Calculated properties

quartz (SiO2) (#154), K_i–C_Si complex, charge 0, spin 1/2, about C1 symmetry, nucleus: Si with 4 O at 1.60 to 1.64 Å, 2.67 Å from the atom with the most spin by DD-PBE0 on HSE06 geometries (remark: the isotropic part lacks core polarization) → isotropic ²⁹Si hyperfine parameter A_iso -12.6 MHz, b(²⁹Si) (A∥ = a + 2b) -1.79 MHz
hexagonal La2O3, Bi_La center, charge +1, spin 1/2, about C3v symmetry, nucleus: La with 7 O at 2.37 to 2.77 Å, 4.67 Å from the atom with the most spin, mean of 3 alike by PBEsol on HSE06 geometries (remark: this charge is never the stable one; the isotropic part lacks core polarization) → isotropic part of the ¹³⁹La hyperfine tensor 15.9 MHz, anisotropic HF constant b of ¹³⁹La (defined by A∥ = a + 2b) 1.03 MHz
wurtzite ZnO (P63mc), Ag on Zn's site next to a vacancy of Zn, charge -2, spin 1/2, about Cs symmetry, nucleus: O with 2 Zn at 1.89 Å and 1 Ag at 1.97 Å, 1.97 Å from the atom with the most spin by DFT-HSE06 (remark: the sign means little, as η is near 1) → eQV_zz/h at the ¹⁷O nucleus 6.08 MHz, asymmetry of the EFG tensor 0.96
clean Pd(111) surface, recoil ejection of Pd from the surface, 0.79 nm² cell at 0 K, one run after an energy transfer of 5.729 eV knocks the outermost Pd outward along the normal, initially 9 Pd–Pd bonds to the surface by r²SCAN molecular dynamics → normal kinetic energy of the Pd atom at 16.53 fs 5.33 eV, normal kinetic energy of the Pd atom at 34.39 fs 4.62 eV, normal kinetic energy of the Pd atom at 50.47 fs 3.87 eV, normal kinetic energy of the Pd atom at 72.13 fs 2.84 eV, normal kinetic energy of the Pd atom at 97.93 fs 1.91 eV, normal kinetic energy of the Pd atom at 124.03 fs 1.31 eV
dissociation of adsorbed BH2OC(CH3)(CHC(CH3)(O)) into acac* and BH2* on Rh(100), acac: acetylacetonate by rev-vdW-DF2 (remark: this method missed its lab check; further bonds break past the saddle) → ETS − E(gas-phase reactant) -1.38 eV
the reactant complex of the gas-phase protolysis InCl2F + HCl → InCl3 + HF, singlet by PBE0-D3(BJ)//ωB97X-D3(BJ) (remark: not checked against measurements) → enthalpy relative to the separated reactants at 298 K -44.0 kJ/mol
the reaction CH2CHCHN(CH2)CH2* → CH2NCH2* + CH2CHCH* on Si-terminated NiSi2(111) precovered with 7.8 O per nm², 1.15 nm² cell by harmonic transition-state theory on optB88-vdW//rev-vdW-DF2 (remark: the same calculation in rev-vdW-DF2 missed its lab check on clean surfaces' barriers; the surface itself rearranges; the layer rearranges into a lower form than its reference; an adsorbed state may be short-lived; the layer has a lower arrangement that the search missed; counts from the reactant's rearranged layer; the search may have missed a lower arrangement of the layer; may include a further rebuilding of the surface) → decadic logarithm of the forward rate coefficient in s⁻¹ at 200 °C -2.0, decadic logarithm of the forward rate coefficient in s⁻¹ at 300 °C 0.7, decadic logarithm of the forward rate coefficient in s⁻¹ at 400 °C 2.6
monoclinic ZrO2 (#14), H_i–Al_Zr complex, charge +1, spin 1/2, about C1 symmetry, nucleus: O with 4 Zr at 2.15 to 2.33 Å, 2.54 Å from the atom with the most spin by r²SCAN on HSE06 geometries (remark: a lower, rearranged state exists) → eQV_zz/h at the ¹⁷O nucleus -0.85 MHz, Voronoi atomic spin population ρ 0.026 electrons
amorphous-phase Ti72Si18C10, quenched from the melt by DFT-PBEsol (remark: a learned potential made the glass) → shortest d(C–C) 2.85 Å, smallest distance between carbon and silicon atoms 1.98 Å, smallest distance between carbon and titanium atoms 2.00 Å, shortest d(Si–Si) 2.35 Å, smallest distance between silicon and titanium atoms 2.41 Å, shortest d(Ti–Ti) 2.33 Å
MgAl2O4 spinel, Mg-site vanadium by r²SCAN with HSE06 band edges (remark: less sure for a partly filled d or f shell; the host's gap may be too narrow; this method missed its lab check) → (+1/+2) double donor level above the valence band 2.43 eV, (+1/+2) double donor level below the conduction band 4.76 eV, (0/+1) donor level above the valence band 5.22 eV, (0/+1) donor level below the conduction band 1.96 eV
tetragonal ordered In0.5Al0.5P (#115), Sb_In center by r²SCAN with HSE06 band edges → (+1/+2) double donor level above the valence band 0.90 eV, (+1/+2) double donor level below the conduction band 1.37 eV, (0/+1) donor level above the valence band 1.34 eV, (0/+1) donor level below the conduction band 0.93 eV, (−1/0) acceptor level above the valence band 2.15 eV, (−1/0) acceptor level below the conduction band 0.12 eV
interstitial O near the interface of SiO2 on the polar faces of 4H-SiC (model 3), 4.6 Å into the 4H-SiC from interface 1, the Si face, (0001), of 4H-SiC against SiO2, bonded to 1 C + 1 Si at charge 0, bonded to 3 Si at charge -2 by DFT-r2SCAN (remark: one site in one model; the same calculation in HSE06 missed its lab check) → effective correlation energy U_eff at charge state -1 -1.25 eV